We ran r2SCAN+rVV10 on a single Ni atom adsorbed on W(110) at a biaxial strain of −3% and found that its distance to the nearest W atom (at its lowest site) is 2.39 Å, its height above the clean surface's outermost atom (at its lowest site) is 1.81 Å, its Bader charge (at its lowest site) is -0.34 e and its magnitude of its Hirshfeld spin moment (at its lowest site) is 0.00 μB.